Formula; Case; Theory; Remark; Result
a-InGaZnO4 (low density, 4.75 g/cc); "O atom (bonded to 2 In and 2 Zn; 2.73 Å from the defect) at an O vacancy holding two H (charge 0; as two H on metals; the missing O was bonded to 1 In and 3 Zn; nearest metals Zn at 1.8 Å, In at 1.9 Å, Zn at 2.0 Å, Zn at 3.2 Å and Zn at 3.2 Å)"; r2SCAN; "such values missed their lab check; a learned potential made the glass; includes a lasting rearrangement of the glass"; "quadrupole coupling C_Q of ¹⁷O -1.99 MHz; field-gradient asymmetry η 0.74"
amorphous Ga-Zn-O with Ga:Zn = 5:1; "O atom (bonded to 3 Ga; 2.80 Å from the defect) at an O vacancy holding two H (charge +2; as one H on metal and a hydroxyl; the missing O was bonded to 3 Ga; nearest metals Ga at 1.8 Å, Ga at 1.8 Å, Ga at 2.5 Å, Ga at 3.3 Å and Ga at 3.4 Å)"; HSE06 on r2SCAN geometries; "such values missed their lab check; a learned potential made the glass"; quadrupole coupling C_Q of ¹⁷O 6.32 MHz
amorphous In-Ga-Zn oxide (In:Ga:Zn = 2:3:1); "O atom (bonded to 1 In, 1 Ga and 1 Zn; 2.64 Å from the defect) at interstitial H (charge +1; as a hydroxyl; nearest metals Ga at 2.3 Å, Zn at 2.5 Å, In at 2.6 Å, Ga at 3.0 Å and In at 3.2 Å)"; HSE06 on r2SCAN geometries; "such values missed their lab check; a learned potential made the glass; the sign means little, as η is near 1"; quadrupole coupling C_Q of ¹⁷O 4.14 MHz
amorphous InGaZnO_x (In/Ga/Zn molar ratio 3/2/1); O atom (bonded to 2 In, 1 Ga and 1 Zn at 1.90 to 2.31 Å), defect-free, melt-quenched sample 8; r2SCAN; "such values missed their lab check; a learned potential made the glass; the sign means little, as η is near 1"; "quadrupole coupling C_Q of ¹⁷O -2.00 MHz; field-gradient asymmetry η 0.93"
amorphous InGaZnO_x (In/Ga/Zn molar ratio 2/1/3); "O atom (bonded to 2 In and 1 Zn; 2.46 Å from the defect) at an O vacancy with two H 3.6 and 3.9 Å away (charge +2; as one H on metal and a hydroxyl; the missing O was bonded to 1 In and 3 Zn; the metals nearest to the vacant site are Zn at 1.7 Å, Zn at 2.2 Å, Zn at 2.2 Å, In at 2.5 Å and Zn at 3.0 Å)"; HSE06 on r2SCAN geometries; "such values missed their lab check; a learned potential made the glass"; quadrupole coupling C_Q of ¹⁷O 5.67 MHz
amorphous Ga-Zn-O with Ga:Zn = 1:1; O atom (bonded to 2 Ga and 1 Zn at 1.87 to 1.95 Å), defect-free, melt-quenched sample 7; r2SCAN; "such values missed their lab check; a learned potential made the glass"; "quadrupole coupling C_Q of ¹⁷O 5.50 MHz; field-gradient asymmetry η 0.48"
amorphous In-Ga-O with In:Ga = 1:2; "O atom (of a hydroxyl; neighbours Ga at 1.88 Å (which has 4 O), In at 2.21 Å (5 O); H at 0.975 Å; 0.97 Å from the defect) at interstitial H (charge -1; as a hydroxyl; nearest metals Ga at 2.4 Å, Ga at 2.5 Å, Ga at 2.8 Å, In at 2.9 Å and In at 3.2 Å)"; HSE06 on r2SCAN geometries; "such values missed their lab check; a learned potential made the glass; metals trap two of the electrons, and in HSE06 such forms are almost never as stable as charge +1; includes a lasting rearrangement of the glass; the sign means little, as η is near 1"; "quadrupole coupling C_Q of ¹⁷O 6.90 MHz; field-gradient asymmetry η 1"
amorphous InGaZnO_x (In/Ga/Zn molar ratio 4/1/1); "O atom (bonded to 2 In and 2 Zn; 2.21 Å from the defect) at interstitial H (charge -1; as a hydroxyl; nearest metals Zn at 2.3 Å, In at 2.6 Å, In at 2.6 Å, Zn at 2.9 Å and In at 3.0 Å)"; HSE06 on r2SCAN geometries; "such values missed their lab check; a learned potential made the glass; it may ionize in a larger cell; metals trap two of the electrons, and in HSE06 such forms are almost never as stable as charge +1"; quadrupole coupling C_Q of ¹⁷O 1.69 MHz
amorphous InGaZnO_x (In/Ga/Zn molar ratio 2/1/2); "O atom (bonded to 1 In and 2 Ga; 3.81 Å from the defect) at an O vacancy (charge +2; the missing O was bonded to 2 In and 1 Ga; nearest metals Ga at 2.0 Å, In at 2.4 Å, In at 2.4 Å, Zn at 3.1 Å and Ga at 3.3 Å)"; HSE06 on r2SCAN geometries; "such values missed their lab check; a learned potential made the glass"; quadrupole coupling C_Q of ¹⁷O 5.95 MHz
amorphous In-Zn oxide (In:Zn = 2:1); O atom (bonded to 3 In and 1 Zn at 1.93 to 2.20 Å), defect-free, quenched sample 5; r2SCAN; "such values missed their lab check; a learned potential made the glass"; "quadrupole coupling C_Q of ¹⁷O 0.85 MHz; field-gradient asymmetry η 0.78"
amorphous In-Ga-Zn oxide (In:Ga:Zn = 2:1:1); "O atom (bonded to 1 In, 1 Ga and 1 Zn; to 1 In, 2 Ga and 1 Zn without the defect; 2.19 Å from the defect) at an O vacancy holding one H (charge +1; as H on metal; the missing O was bonded to 1 In and 2 Ga; nearest metals Ga at 1.7 Å, Ga at 2.2 Å, In at 2.3 Å, In at 3.0 Å and Zn at 3.4 Å)"; LAK on r2SCAN geometries; "such values missed their lab check; a learned potential made the glass"; quadrupole coupling C_Q of ¹⁷O 4.79 MHz
amorphous InGaZnO_x (In/Ga/Zn molar ratio 3/1/1); "O atom (bonded to 1 In and 2 Zn; 3.18 Å from the defect) at an O vacancy holding two H (charge 0; as two H on metals; the missing O was bonded to 2 In and 1 Ga; nearest metals In at 1.8 Å, Ga at 2.0 Å, In at 2.9 Å, Zn at 3.1 Å and In at 3.3 Å)"; r2SCAN; "such values missed their lab check; a learned potential made the glass; includes a lasting rearrangement of the glass"; "quadrupole coupling C_Q of ¹⁷O 5.53 MHz; field-gradient asymmetry η 0.43"
amorphous In2O3; "O atom (bonded to 3 In; 3.68 Å from the defect) at interstitial H (charge -1; as a hydroxyl; nearest metals In at 2.6 Å, In at 2.7 Å, In at 2.7 Å, In at 2.9 Å and In at 3.5 Å)"; HSE06 on r2SCAN geometries; "such values missed their lab check; a learned potential made the glass; it may ionize in a larger cell; metals trap two of the electrons, and in HSE06 such forms are almost never as stable as charge +1; includes a lasting rearrangement of the glass"; quadrupole coupling C_Q of ¹⁷O 5.37 MHz
amorphous Ga-Zn-O with Ga:Zn = 2:1; "O atom (bonded to 3 Ga; 2.95 Å from the defect) at interstitial H (charge +1; as a hydroxyl; nearest metals Ga at 2.5 Å, Ga at 2.6 Å, Ga at 2.7 Å, Zn at 2.9 Å and Ga at 2.9 Å)"; LAK on r2SCAN geometries; "such values missed their lab check; a learned potential made the glass; includes a lasting rearrangement of the glass"; quadrupole coupling C_Q of ¹⁷O 5.65 MHz
amorphous Ga2O3; "O atom (bonded to 4 Ga; 3.47 Å from the defect) at an O vacancy holding one H (charge +1; as H on metal; the missing O was bonded to 3 Ga; nearest metals Ga at 1.9 Å, Ga at 2.2 Å, Ga at 2.6 Å, Ga at 2.7 Å and Ga at 2.9 Å)"; r2SCAN; "such values missed their lab check; a learned potential made the glass"; "quadrupole coupling C_Q of ¹⁷O 2.41 MHz; field-gradient asymmetry η 0.55"
amorphous In-Zn-O with In:Zn = 1:2; "O atom (bonded to 3 Zn; 3.33 Å from the defect) at an O vacancy holding one H (charge -1; as H on metal; the missing O was bonded to 3 In and 1 Zn; nearest metals In at 2.2 Å, In at 2.2 Å, Zn at 2.3 Å, In at 2.3 Å and In at 3.1 Å)"; r2SCAN; "such values missed their lab check; a learned potential made the glass; it may ionize in a larger cell; metals trap two of the electrons, and in HSE06 such forms are almost never as stable as charge +1"; "quadrupole coupling C_Q of ¹⁷O 4.67 MHz; field-gradient asymmetry η 0.29"
amorphous In-Ga-Zn oxide (In:Ga:Zn = 1:4:1); "O atom (bonded to 1 In and 2 Ga; 2.76 Å from the defect) at an O vacancy (charge +2; the missing O was bonded to 1 In, 1 Ga and 1 Zn; nearest metals Ga at 2.4 Å, Zn at 2.6 Å, In at 2.6 Å, Ga at 2.8 Å and Ga at 2.9 Å)"; LAK on r2SCAN geometries; "such values missed their lab check; a learned potential made the glass"; quadrupole coupling C_Q of ¹⁷O 5.37 MHz
amorphous In-Zn-O with In:Zn = 1:3; "O atom (bonded to 1 In and 3 Zn; 3.16 Å from the defect) at interstitial H (charge -1; as H on metal; nearest metals Zn at 1.5 Å, Zn at 1.8 Å, Zn at 2.1 Å, Zn at 2.7 Å and Zn at 3.1 Å)"; HSE06 on r2SCAN geometries; "such values missed their lab check; a learned potential made the glass; usually not the lowest form at this charge"; quadrupole coupling C_Q of ¹⁷O 3.32 MHz
amorphous In-Ga-O with In:Ga = 1:1; "O atom (bonded to 1 In and 2 Ga; 3.45 Å from the defect) at interstitial H (charge +1; as a hydroxyl; nearest metals In at 2.5 Å, Ga at 2.7 Å, In at 2.7 Å, In at 2.8 Å and Ga at 2.9 Å)"; LAK on r2SCAN geometries; "such values missed their lab check; a learned potential made the glass"; quadrupole coupling C_Q of ¹⁷O 4.22 MHz
amorphous InGaZnO_x (In/Ga/Zn molar ratio 1/1/2); "O atom (bonded to 1 In, 1 Ga and 1 Zn; 2.44 Å from the defect) at an O vacancy with one H 2.1 Å away (charge -1; as H on metal; the missing O was bonded to 2 Ga and 1 Zn; the metals nearest to the vacant site are Ga at 1.4 Å, Ga at 1.4 Å, Zn at 2.1 Å, In at 3.1 Å and Zn at 3.1 Å)"; HSE06 on r2SCAN geometries; "such values missed their lab check; a learned potential made the glass; metals trap two of the electrons, and in HSE06 such forms are almost never as stable as charge +1"; quadrupole coupling C_Q of ¹⁷O 5.42 MHz
amorphous Ga-Zn-O with Ga:Zn = 1:5; "O atom (bonded to 4 Zn; 3.85 Å from the defect) at an O vacancy holding one H (charge -1; as H on metal; the missing O was bonded to 1 Ga and 3 Zn; nearest metals Zn at 1.6 Å, Zn at 2.2 Å, Zn at 2.2 Å, Ga at 2.3 Å and Zn at 3.3 Å)"; HSE06 on r2SCAN geometries; "such values missed their lab check; a learned potential made the glass; it may ionize in a larger cell; metals trap two of the electrons, and in HSE06 such forms are almost never as stable as charge +1; the sign means little, as η is near 1"; quadrupole coupling C_Q of ¹⁷O -1.88 MHz
amorphous In-Ga-O with In:Ga = 1:5; "O atom (bonded to 1 In and 2 Ga; 2.67 Å from the defect) (the lower in coupling of 2 such) at interstitial H (charge +1; as a hydroxyl; nearest metals Ga at 2.4 Å, Ga at 2.5 Å, In at 2.5 Å, Ga at 2.7 Å and Ga at 3.3 Å)"; LAK on r2SCAN geometries; "such values missed their lab check; a learned potential made the glass"; quadrupole coupling C_Q of ¹⁷O 5.65 MHz
amorphous Ga-Zn oxide (Ga:Zn = 1:2); "O atom (bonded to 4 Zn; 2.90 Å from the defect) at an O vacancy holding one H (charge +1; as H on metal; the missing O was bonded to 1 Ga and 3 Zn; nearest metals Ga at 1.8 Å, Zn at 2.3 Å, Zn at 2.4 Å, Zn at 2.5 Å and Zn at 3.6 Å)"; r2SCAN; "such values missed their lab check; a learned potential made the glass"; "quadrupole coupling C_Q of ¹⁷O -1.54 MHz; field-gradient asymmetry η 0.81"
amorphous InGaZnO_x (In/Ga/Zn molar ratio 1/3/6); "O atom (bonded to 1 Ga and 3 Zn; 3.22 Å from the defect) at an O vacancy (charge +2; the missing O was bonded to 1 Ga and 3 Zn; nearest metals Zn at 2.0 Å, Zn at 2.0 Å, Ga at 2.2 Å, Zn at 2.8 Å and Ga at 3.0 Å)"; LAK on r2SCAN geometries; "such values missed their lab check; a learned potential made the glass; includes a lasting rearrangement of the glass"; quadrupole coupling C_Q of ¹⁷O 5.60 MHz